Formula; Case; Method; Remark; Share of the conduction band edge on Mo [%]; Spin splitting of the conduction band edge (minority minus majority) [eV]
Zn2SnO4 (P4122) with Mo on 3.12% of the Zn sites (7.7×10²⁰ cm⁻³); periodic array of neutral dopants, site beside 6 O, at the undoped r2SCAN lattice, no spin-orbit coupling; r2SCAN meta-GGA; not checked against measurements; 1.7; 0.007